## 2H-aluminium nitride, boron–scandium defect pair (B_Al–Sc_Al), charge 0
r²SCAN results
Bader charge of one Al atom 3.4 Å from the defect center: 2.39 e
Bader charge of one N atom 3.5 Å from the defect center: -2.26 e
⟨q_Bader⟩ over 3 Al atoms at 4.0 Å from the defect centre: 2.40 e
Bader charge of one Al atom 5.2 Å from the defect center: 2.40 e

## uncovered (111) face of aluminum, surface Al atom (bonded to 9 Al, and to 2 O of the adsorbate; 0.1 Å above the adsorbate-free surface's top heavy atom) beside the adsorbed product of the step O2 → O* + O* (O2 dissociates at its O-O bond), coverage 0.91 per nm²
r2SCAN on r2SCAN+rVV10 geometries results
remark: the product may have lower forms
Q_Bader of Al (ground state): 1.35 e
final-state Bader charge of Al, including the core-hole charge: 0.48 e